{"formula": "NiCp(NO) adsorbed on Ni/Si-terminated NiSi(111) precovered with 1.9 (Cp) per nm²", "case": "1.54 nm² of surface per periodic cell", "xc": "rev-vdW-DF2", "d(Ni_ads–Si_surf), shortest [Å]": 2.33, "shortest nickel-nickel bond from adsorbate to surface [Å]": 2.63, "d(N_ads–Si_surf), shortest [Å]": 1.80, "d(O_ads–Si_surf), shortest [Å]": 1.81, "longest Ni-C bond length in the adsorbate [Å]": 2.19, "longest C–C bond in the adsorbed species [Å]": 1.45}